compound; symmetry; theory; result
Ni2CoTeO6; R3; r2SCAN+U; "mean Bader basin volume V_Bader of Ni 8.9 Å³; mean Bader basin volume V_Bader of Co 9.3 Å³; mean Bader basin volume V_Bader of Te 8.7 Å³; mean Bader basin volume V_Bader of O 11.6 Å³"
ordered SrTe0.8S0.2; I4/mmm, no. 139; r2SCAN+rVV10; "mean Bader basin volume V_Bader of Sr 20.4 Å³; mean Bader basin volume V_Bader of Te 51.8 Å³; mean Bader basin volume V_Bader of S 42.6 Å³"
Li2SrSiO4; P3121, no. 152; r2SCAN; "mean Bader basin volume V_Bader of Li 3.0 Å³; mean Bader basin volume V_Bader of Sr 16.4 Å³; mean Bader basin volume V_Bader of Si 2.8 Å³; mean Bader basin volume V_Bader of O 16.3 Å³"
CoP4; P21/c; r2SCAN; "mean Bader basin volume V_Bader of Co 10.7 Å³; mean Bader basin volume V_Bader of P 15.4 Å³"
Ca4SnS5; I4/mmm; r2SCAN; "mean Bader basin volume V_Bader of Ca 13.4 Å³; mean Bader basin volume V_Bader of Sn 21.7 Å³; mean Bader basin volume V_Bader of S 31.9 Å³"
KVBr3; P63/mmc; r2SCAN+U+rVV10; "mean Bader basin volume V_Bader of K 23.9 Å³; mean Bader basin volume V_Bader of V 11.7 Å³; mean Bader basin volume V_Bader of Br 36.2 Å³"
Rb2MgThTe4 (rubidium magnesium thorium telluride); P2/m, no. 10; r2SCAN+rVV10; "mean Bader basin volume V_Bader of Rb 29.9 Å³; mean Bader basin volume V_Bader of Mg 7.4 Å³; mean Bader basin volume V_Bader of Th 24.0 Å³; mean Bader basin volume V_Bader of Te 51.2 Å³"
CsZn4P3 (cesium zinc phosphide); P4/mmm, no. 123; r2SCAN; "mean Bader basin volume V_Bader of Cs 35.5 Å³; mean Bader basin volume V_Bader of Zn 13.8 Å³; mean Bader basin volume V_Bader of P 27.0 Å³"
Cs2ZrTe3O12; R-3m, no. 166; r2SCAN; "mean Bader basin volume V_Bader of Cs 35.1 Å³; mean Bader basin volume V_Bader of Zr 10.0 Å³; mean Bader basin volume V_Bader of Te 8.4 Å³; mean Bader basin volume V_Bader of O 14.4 Å³"
TlInThCl6 (thallium indium thorium chloride); P-31c, no. 163; r2SCAN+rVV10; "mean Bader basin volume V_Bader of Tl 33.3 Å³; mean Bader basin volume V_Bader of In 32.5 Å³; mean Bader basin volume V_Bader of Th 20.2 Å³; mean Bader basin volume V_Bader of Cl 35.5 Å³"
Ba-Pd-Al compound Ba3Pd4Al2; C2/m, no. 12; r2SCAN; "mean Bader basin volume V_Bader of Ba 28.8 Å³; mean Bader basin volume V_Bader of Pd 28.9 Å³; mean Bader basin volume V_Bader of Al 15.4 Å³"
Rb2KMnCl6 (rubidium potassium manganese chloride); P21/c, no. 14; r2SCAN+U+rVV10; "mean Bader basin volume V_Bader of Rb 28.3 Å³; mean Bader basin volume V_Bader of K 20.0 Å³; mean Bader basin volume V_Bader of Mn 9.5 Å³; mean Bader basin volume V_Bader of Cl 33.5 Å³"
Ti-Ta compound Ti3Ta; Imm2, no. 44; r2SCAN; "mean Bader basin volume V_Bader of Ti 14.5 Å³; mean Bader basin volume V_Bader of Ta 26.9 Å³"
Ti4IrSb2; I4/mcm; r2SCAN; "mean Bader basin volume V_Bader of Ti 11.9 Å³; mean Bader basin volume V_Bader of Ir 23.0 Å³; mean Bader basin volume V_Bader of Sb 33.4 Å³"
La4Ag3Sb8; I-42m; r2SCAN+rVV10; "mean Bader basin volume V_Bader of La 23.0 Å³; mean Bader basin volume V_Bader of Ag 20.9 Å³; mean Bader basin volume V_Bader of Sb 32.5 Å³"
Mg-Pd-In compound MgPd8In2; C2/m, no. 12; r2SCAN; "mean Bader basin volume V_Bader of Mg 5.5 Å³; mean Bader basin volume V_Bader of Pd 17.5 Å³; mean Bader basin volume V_Bader of In 14.9 Å³"